With r²SCAN+rVV10, we obtain for the reaction O-H* + O-TaCl4* → (O)2TaCl3* + HCl (later ligand exchange; following O-H* + TaCl5 → O-TaCl4* + HCl; the grafted Ta is bonded to one O and one OH of the surface) on a-SiO2 with 4.1 OH/nm² (surface supercell of 1.45 nm²) (remark: this method missed its lab check on barriers; a higher saddle may lie on the way; one patch of a glass that a learned potential made; the saddle may be that of another motion) a barrier height of 0.49 eV, a reverse barrier from the adsorbed products of 0.06 eV and an energetic span of the reaction path, desorption included (largest rise from any state to a later one) of 0.90 eV.

With HSE06-D3(BJ)//r²SCAN+rVV10 with a ωB97M-V cluster correction, we obtain for the etch step (*Si)3SiCl + H2O(g) → (*Si)2SiCl(OH) + *SiH (H2O breaking the Si-Si back bond) on (111)-oriented silicon in which every top surface atom carries one H atom (in-plane cell area of 1.15 nm²) (remark: r2SCAN+rVV10 missed its lab check on barriers) a forward barrier from the adsorbed state of 2.16 eV, a saddle-point energy relative to the separated-reactant asymptote of 2.01 eV and a reverse barrier of 1.98 eV.

With ωB97M-V//r²SCAN+rVV10, we obtain for the reaction O-H* + butanal → O-(butanal·H)* on beta-Si3N4 (0001) with 6.0 OH and 6.0 NH groups per nm² (supercell area of 1.50 nm²) (remark: r2SCAN+rVV10 missed its lab check on barriers; an unconfirmed saddle; the slab has a lower form) an activation energy E_a referenced to the adsorbed state of 0.88 eV and a ΔE‡ relative to the separated reactants of 0.08 eV.

With rev-vdW-DF2//r²SCAN+rVV10, we obtain for the reaction SiHCl3 → SiHCl2* + Cl* (opening one of the surface's Si-Ge bonds) on Si0.5Ge0.5(100)-(2×1) slab with one Cl adsorbed on each atom of the surface dimers (supercell area of 1.22 nm²) (remark: r2SCAN+rVV10 missed its lab check on barriers; a lower path may exist; one random arrangement of the alloy) an activation energy E_a referenced to the adsorbed state of 2.50 eV and a ΔE‡ relative to the separated reactants of 2.25 eV.